Simulation summary

Task: estimate the r2SCAN+rVV10 result for the polar Pca2₁ phase of HfO2 with 6.25 cat.% Y and 6.25 cat.% Ta (σ = 0, Hf28Y2Ta2O64 SQS (one configuration), monodomain, direction 1 = longest axis, direction 3 = +P defined from the fluorite structure) (remark: not checked against measurements).
Answer: C44 96 GPa, C55 96 GPa and C66 137 GPa

Q: What does DFT-PBEsol give for Pca2₁ HfO2 with 6.25% Al on cation sites, compensated by vacancies on 1.56% of O sites ((111) thin film under -2% epitaxial strain, equal biaxial, one Hf30Al2O63 SQS supercell, single-domain, Cartesian 1 along the longest lattice vector of the polar cell, 3 along +P with fluorite as the zero of polarization) (remark: not checked against measurements; the polar phase is strongly distorted)?
A: The C44 is 36 GPa, the C55 is 54 GPa and the C66 is 59 GPa.

Task: estimate the r2SCAN+rVV10 result for the polar Pca2₁ phase of ZrO2 with 3.12 cat.% Sr and 6.25 cat.% Ta (σ = 0, Zr29Ta2SrO64 SQS (one configuration), monodomain, direction 1 = longest axis, direction 3 = +P defined from the fluorite structure) (remark: not checked against measurements).
Answer: C44 85 GPa, C55 87 GPa and C66 123 GPa

Task: estimate the r2SCAN+rVV10 result for polar orthorhombic (Pca2_1) ZrO2, La on 12.5% of cation sites, Si on 6.25% of cation sites, compensating O vacancies on 3.12% of O sites (σ = 0, Zr26La4Si2O62 SQS (one configuration), monodomain, direction 1 = longest axis, direction 3 = +P defined from the fluorite structure) (remark: not checked against measurements; the polar phase is strongly distorted).
Answer: C44 60 GPa, C55 49 GPa and C66 74 GPa

Q: What does DFT-PBEsol give for Pca2_1 Hf0.5Zr0.5O2:Sn with 6.25% Sn on the cation sublattice and 1.56% uncompensated O vacancies on the O sublattice (σ = 0, Hf15Zr15Sn2O63 SQS (one configuration), monodomain, direction 1 = longest axis, direction 3 = +P defined from the fluorite structure) (remark: not checked against measurements)?
A: The C44 is 81 GPa, the C55 is 80 GPa and the C66 is 114 GPa.

Task: estimate the DFT-r2SCAN result for polar orthorhombic HfO2 with Ti substituting for 12.5% of the cations (σ = 0, Hf28Ti4O64 SQS (one configuration), monodomain, direction 1 = longest axis, direction 3 = +P defined from the fluorite structure) (remark: not checked against measurements).
Answer: C44 88 GPa, C55 74 GPa and C66 124 GPa

Task: estimate the DFT-PBEsol result for Pca2_1 Hf0.5Zr0.5O2:Al with 6.25% Al on the cation sublattice and 1.56% compensating plus 1.56% uncompensated V_O on the O sublattice (σ = 0, Hf15Zr15Al2O62 SQS (one configuration), monodomain, direction 1 = longest axis, direction 3 = +P defined from the fluorite structure) (remark: not checked against measurements).
Answer: C44 67 GPa, C55 61 GPa and C66 104 GPa

Q: What does r2SCAN+rVV10 give for Pca2₁ ZrO2 with 3.12% Ni on cation sites, compensated by vacancies on 1.56% of O sites (σ = 0, Zr31NiO63 SQS (one configuration), monodomain, direction 1 = longest axis, direction 3 = +P defined from the fluorite structure) (remark: not checked against measurements)?
A: The C44 is 82 GPa, the C55 is 81 GPa and the C66 is 114 GPa.

Q: What does DFT (LDA) give for polar orthorhombic (Pca21) HfO2 with Er on 6.25% of the cation sites and compensating vacancies on 1.56% of the O sites ((111) film at +2% biaxial strain, one quasi-random Hf30Er2O63 cell, single domain, axis 1 the long one and 3 along the polarization as counted from fluorite) (remark: not checked against measurements)?
A: The C44 is 82 GPa, the C55 is 68 GPa and the C66 is 109 GPa.

Q: What does DFT (LDA) give for polar orthorhombic (Pca21) ZrO2 with La on 3.12% of the cation sites and Cl on 1.56% of the anion sites (stress-free, one quasi-random Zr31LaO63Cl cell, single domain, axis 1 the long one and 3 along the polarization as counted from fluorite) (remark: not checked against measurements)?
A: The C44 is 84 GPa, the C55 is 88 GPa and the C66 is 121 GPa.

Q: What does DFT-r2SCAN give for Pca2₁ ZrO2 with 18.8% Bi on cation sites, compensated by vacancies on 4.69% of O sites (σ = 0, Zr26Bi6O61 SQS (one configuration), monodomain, direction 1 = longest axis, direction 3 = +P defined from the fluorite structure) (remark: not checked against measurements; a more distorted form of the stress-free polar phase is lower)?
A: The C44 is 67 GPa, the C55 is 39 GPa and the C66 is 79 GPa.

Q: What does DFT-PBEsol give for the ferroelectric orthorhombic phase of HfO2 with 12.5% Si on cation sites, the dopants filling neighbouring cation layers perpendicular to [100] one after another (cell and ions relaxed to zero stress, Hf28Si4O64 cell, single-domain state, 1 along the long axis, 3 along P measured from the fluorite phase) (remark: not checked against measurements)?
A: The C44 is 88 GPa, the C55 is 72 GPa and the C66 is 115 GPa.

Q: What does DFT-r2SCAN give for Pca2₁ ZrO2 with 6.25% Lu on cation sites, compensated by vacancies on 1.56% of O sites ((001) thin film under 0% epitaxial strain, equal biaxial, one Zr30Lu2O63 SQS supercell, single-domain, Cartesian 1 along the longest lattice vector of the polar cell, 3 along +P with fluorite as the zero of polarization) (remark: not checked against measurements)?
A: The C44 is 80 GPa, the C55 is 74 GPa and the C66 is 108 GPa.

Q: What does DFT (LDA) give for Pca2₁ ZrO2 with 3.12% Ba on cation sites, compensated by vacancies on 1.56% of O sites ((001) thin film under -2% epitaxial strain, equal biaxial, one Zr31BaO63 SQS supercell, single-domain, Cartesian 1 along the longest lattice vector of the polar cell, 3 along +P with fluorite as the zero of polarization) (remark: not checked against measurements)?
A: The C44 is 87 GPa, the C55 is 94 GPa and the C66 is 131 GPa.

Q: What does DFT-HSE06 give for Pca2_1 Hf0.5Zr0.5O2:Ca with 3.12% Ca on the cation sublattice and 1.56% compensating plus 3.12% uncompensated V_O on the O sublattice (σ = 0, Zr16Hf15CaO61 SQS (one configuration), monodomain, direction 1 = longest axis, direction 3 = +P defined from the fluorite structure) (remark: not checked against measurements)?
A: The C44 is 85 GPa, the C55 is 77 GPa and the C66 is 113 GPa.

Q: What does DFT-r2SCAN give for polar orthorhombic (Pca21) HfO2 with Y on 6.25% of the cation sites and compensating vacancies on 1.56% of the O sites ((001) film at 0% biaxial strain, one quasi-random Hf30Y2O63 cell, single domain, axis 1 the long one and 3 along the polarization as counted from fluorite) (remark: not checked against measurements)?
A: The C44 is 90 GPa, the C55 is 81 GPa and the C66 is 121 GPa.